DFT results

Crystal	Symmetry	System	Method	Result
Rb$_{2}$NaZrCl$_{6}$	Fm$\bar{3}$m	-	r2SCAN+rVV10	enthalpy of formation -2.21 eV atom⁻¹
Rh$_{3}$Pt	Pm$\bar{3}$m	-	r2SCAN meta-GGA	electronic density of states N(E$_{F}$) with SO coupling 1.44 per eV per atom; cohesive energy including spin-orbit coupling 5.25 eV atom⁻¹
Ba$_{3}$Au$_{4}$	Cmcm	-	r2SCAN meta-GGA	electronic DOS at the Fermi energy 0.62 per eV per atom
Sr$_{2}$PoBr$_{2}$	P$\bar{3}$m1	-	r2SCAN+rVV10	average Bader charge of Sr 1.54 e; average Bader charge of Po -1.43 e; average Bader charge of Br -0.83 e
Tl₂RuCl₂F₄	P1̄, no. 2	-	r2SCAN meta-GGA	atomic volume 22.2 Å3/atom
ZrIrAl$_{5}$	P4/mmm	-	r2SCAN meta-GGA	elastic constant C$_{11}$ 252 GPa; elastic constant C$_{12}$ 47.7 GPa; elastic constant C$_{13}$ 74.5 GPa; elastic constant C$_{33}$ 249 GPa; elastic constant C$_{44}$ 76.6 GPa; elastic constant C$_{66}$ 62.1 GPa
Ca3Au8Sn	R3m	119Sn Mössbauer spectrum	r2SCAN meta-GGA	isomeric shift of Sn referred to CaSnO$_{3}$ or SnO$_{2}$ 2.57 mm/s; Sn quadrupole splitting -0.08 mm/s; tin electric field gradient (V$_{zz}$) 1.00 ×10²¹ V/m²; EFG asymmetry parameter η at the Sn site 0.00
Mg$_{3}$RhGa	Pmmn	-	r2SCAN meta-GGA	electronic DOS at the Fermi energy 0.47 per eV per atom